Q: What does DFT-PBEsol give for AlNO4 (space group P3221)?
A: The static dielectric constant ε0 is 8.